DFT results

crystal	system	method	remark	⁶⁷Zn quadrupolar coupling constant C_Q [MHz]
amorphous InGaZnO4	Zn atom (bonded to 4 O at 1.93 to 2.10 Å), defect-free, quenched sample 4	LAK on r²SCAN geometries	such values missed their lab check; a learned potential made the glass	-17.8